DFT results

r²SCAN on HSE06 geometries gives a Mn_Ga center in α-GaN (charge -1, spin 5/2, about C3v symmetry, nucleus: Ga with 4 N at 1.91 to 1.97 Å, 3.18 Å from the atom with the most spin, mean of 3 alike) (remark: the isotropic part lacks core polarization; in a test radical the isotropic part was over 25% off the all-electron value) an isotropic hyperfine parameter a(⁶⁹Ga) of 9.42 MHz and a Ga-69 dipolar hyperfine constant A_dip (A∥ = A_iso + 2A_dip) of 0.59 MHz.